Calculated properties

Calculations on MgZnO2 (Pmc21) with Cl on 6.25% of the O sites (2.6×10²¹ cm⁻³) (ordered alloy, periodic array of neutral dopants, site beside 2 Mg and 2 Zn, at the undoped r2SCAN lattice, a competing form, moved to the site beside 2 Mg and 2 Zn, site symmetry m) with DFT (r2SCAN) (remark: not checked against measurements) yield an energy relative to the preferred form with site symmetry m of 0.21 eV, an average first-shell distance around chlorine of 2.379 Å, a shortest Cl nearest-neighbor distance of 2.351 Å, a d$_{max}$(Cl–NN) of 2.435 Å and an off-centre displacement of chlorine of 0.08 Å.

Calculations on 1.3×10²¹ cm⁻³ Se-doped SiC (polytype 4H, P63mc, C-site dopant fraction 2.78%) (periodic array of neutral dopants, site beside 4 Si (hexagonal), at the undoped r2SCAN lattice, second-lowest competing form, site symmetry 3m) with DFT (r2SCAN) (remark: not checked against measurements) yield an energy relative to the preferred form with site symmetry m of 0.27 eV, an average first-shell distance around selenium of 2.259 Å, a shortest Se nearest-neighbor distance of 2.250 Å, a d$_{max}$(Se–NN) of 2.262 Å and an off-centre displacement of selenium of 0.03 Å.

With DFT (r2SCAN), we obtain for 4H-SiC (P63mc) with O on 2.78% of the Si sites (1.3×10²¹ cm⁻³) (periodic array of neutral dopants, site beside 4 C (hexagonal), at the undoped r2SCAN lattice, third-lowest competing form, site symmetry 3m) (remark: not checked against measurements) an energy relative to the preferred form with site symmetry m of 0.40 eV, an average first-shell distance around oxygen of 2.002 Å, a shortest O nearest-neighbor distance of 1.510 Å, a d$_{max}$(O–NN) of 2.166 Å and an off-centre displacement of oxygen of 0.34 Å.

With DFT (r2SCAN), we obtain for R3m InGaZnO$_{4}$ with 11.1% of the In atoms replaced by Nb (1.4×10²¹ cm⁻³) (crystal with Ga and Zn in separate layers, periodic array of neutral dopants, at the undoped r2SCAN lattice, lowest competing form, site symmetry m) (remark: not checked against measurements) an energy relative to the preferred form with site symmetry m of 0.09 eV, an average first-shell distance around niobium of 2.168 Å, a shortest Nb nearest-neighbor distance of 2.056 Å, a d$_{max}$(Nb–NN) of 2.502 Å, an off-centre displacement of niobium of 0.28 Å and a magnetic moment per impurity atom of 1.02 Bohr magnetons.

With DFT (r2SCAN), we obtain for oxygen-doped GaAlAs$_{2}$ (P-4m2) containing 6.8×10²⁰ cm⁻³ of substitutional O_As (3.12% of that sublattice) (ordered alloy, periodic array of neutral dopants, at the undoped r2SCAN lattice, a competing form, site symmetry mm2) (remark: not checked against measurements) an energy relative to the preferred form with site symmetry m of 0.03 eV, an average first-shell distance around oxygen of 2.409 Å, a shortest O nearest-neighbor distance of 1.750 Å, a d$_{max}$(O–NN) of 3.067 Å, an off-centre displacement of oxygen of 0.79 Å and a magnetic moment per impurity atom of 0.93 Bohr magnetons.